DFT results

With r2SCAN, we obtain for In4AlGaSe3S3 [Cm] (at 1.5 GPa) a hole mass (harmonic mean over directions) of 0.354 m_e.
With LDA, we obtain for rhombohedral Ge3Si3N8 [R3] (remark: doubtful) a hole mass (harmonic mean over directions) of 1.402 m_e.
Calculations on orthorhombic YTlOSe [Pmm2] ((010) plane strained biaxially by -0.8%) with PBE yield a hole mass (harmonic mean over directions) of 0.523 m_e, an energy relative to the unstrained cell of 0.745 meV/atom and a mean in-plane stress, positive in tension of -0.475 GPa.
With r2SCAN, we obtain for monoclinic In5AlP6 [Cm] (+3% [001] uniaxial strain, lateral dimensions fixed) a hole mass (harmonic mean over directions) of 0.198 m_e, an energy relative to the unstrained cell of 7.000 meV/atom and a uniaxial stress, positive in tension of 3.023 GPa.
Calculations on Ga2AlAs3 [Imm2] (+4.5% biaxial strain in the (001) plane) with PBEsol (remark: doubtful: the gap is so narrow that the bands may be inverted) yield a hole mass (harmonic mean over directions) of 0.054 m_e.
With PBEsol+D3, we obtain for orthorhombic SrBiO2I [Cmcm] (remark: doubtful) a hole mass (harmonic mean over directions) of 1.803 m_e.
Calculations on α-SeBr (at 6 gigapascals) with rev-vdW-DF2 yield a hole mass (harmonic mean over directions) of 0.507 m_e.
With PBEsol, we obtain for monoclinic Zn4Hg2SeSTe4 [C2] a hole mass (harmonic mean over directions) of 0.101 m_e.
Calculations on cubic KLaSn2O6 [Fm-3m] with r2SCAN (remark: doubtful) yield a hole mass (harmonic mean over directions) of 1.131 m_e.
With PBE, we obtain for tetragonal GaBP2 [P-4m2] a hole mass (harmonic mean over directions) of 0.243 m_e.
Calculations on Pb2SnZr3O9 [P-3m1] (on the lattice of Pb2SnTi3O9) with PBE+U yield a hole mass (harmonic mean over directions) of 0.378 m_e.
Calculations on MgCd2ZnSe4 [I-4] (+1.2% biaxial strain in the (001) plane) with PBE yield a hole mass (harmonic mean over directions) of 0.261 m_e, an energy relative to the unstrained cell of 0.977 meV/atom and a mean in-plane stress, positive in tension of 0.549 GPa.
Calculations on tetragonal Mg2ZnCdO4 [P-4m2] (+1% [110] uniaxial strain) with PBEsol (remark: doubtful) yield a hole mass (harmonic mean over directions) of 0.691 m_e.
Calculations on rhombohedral GeSi7C8 [R3m] ((0001) plane strained biaxially by +0.8%) with r2SCAN+rVV10 yield a hole mass (harmonic mean over directions) of 0.606 m_e, an energy relative to the unstrained cell of 2.516 meV/atom and a mean in-plane stress, positive in tension of 4.726 GPa.
Measurements on unstrained SiC (α, hexagonal, P63mc) find a hole mass of 1 m_e. Calculations on 2H-SiC [P6_3mc] (-1.5% [0001] uniaxial strain, lateral dimensions fixed) with LDA yield a hole mass (harmonic mean over directions) of 0.637 m_e, an energy relative to the unstrained cell of 4.166 meV/atom and a uniaxial stress, positive in tension of -8.908 GPa.
Calculations on Sr2TlAsI2 [P-6m2] with PBE (remark: doubtful: the gap is so narrow that the bands may be inverted) yield a hole mass (harmonic mean over directions) of 0.786 m_e.